DFT results

## Au3Ag2 (space group C2/m, no. 12)
rVV10 results
density of states within about 0.2 eV of the Fermi level: 0.266 states/eV per atom

## Ti3Cd2 (space group R-3m), on the lattice of Ti3Al2
WC results
density of states within about 0.2 eV of the Fermi level: 1.083 states/eV per atom
spin polarisation near the Fermi level: 6.76 %
largest spin moment on one atom: 0.697 μB

## A15 Mo3Sn (space group Pm-3n), -3% biaxial strain in the (001) plane
TM results
density of states within about 0.2 eV of the Fermi level: 0.577 states/eV per atom

## Sc2HfN3 (space group P-3m1)
DFT-r2SCAN results
density of states within about 0.2 eV of the Fermi level: 0.172 states/eV per atom
Drude plasma energy (mean over directions): 5.341 eV
Drude plasma energy (in the basal plane): 5.705 eV
Drude plasma energy (along c): 4.525 eV
resistivity times mean free path, ρλ (mean over directions): 14.97 10⁻¹⁶ Ω m²
resistivity times mean free path, ρλ (in the basal plane): 13.29 10⁻¹⁶ Ω m²

## NbReSSe3 (space group P3m1, no. 156)
r2SCAN+D3(BJ)+SOC results
density of states within about 0.2 eV of the Fermi level: 0.587 states/eV per atom
largest spin moment on one atom: 0.568 μB
largest orbital moment on one atom, in size: 0.143 μB

## NbTa3 (space group P42/mmc, no. 131)
DFT-r2SCAN results
density of states within about 0.2 eV of the Fermi level: 0.911 states/eV per atom

## Ti4WCo3 (space group P4/mmm, no. 123)
rVV10 results
density of states within about 0.2 eV of the Fermi level: 1.021 states/eV per atom

## V3C2N (space group Immm), +1.5% biaxial strain in the (001) plane
rVV10 results
density of states within about 0.2 eV of the Fermi level: 0.664 states/eV per atom

## BaSrAlGe (space group Amm2, no. 38)
MS-B86bl results
density of states within about 0.2 eV of the Fermi level: 0.485 states/eV per atom
mean Fermi velocity: 2.974 10⁵ m/s

## Y3PS2 (space group P-3m1, no. 164)
DFT-PBEsol results
density of states within about 0.2 eV of the Fermi level: 0.361 states/eV per atom
shear modulus (Hill average): 58.25 GPa
Young's modulus (Hill average): 145.9 GPa
elastic constant C11: 172.5 GPa
elastic constant C12: 50.72 GPa
elastic constant C13: 72.84 GPa

## fluorite-type AuIn2, +1% biaxial strain in the (110) plane
DFT (LDA) results
density of states within about 0.2 eV of the Fermi level: 0.337 states/eV per atom
mean Fermi velocity: 11.86 10⁵ m/s
energy relative to the unstrained cell: 1.058 meV/atom
mean in-plane stress, positive in tension: 0.959 GPa

## ScGa3Se2Te4 (space group R3m, no. 160)
DFT (LDA) results
density of states within about 0.2 eV of the Fermi level: 0.424 states/eV per atom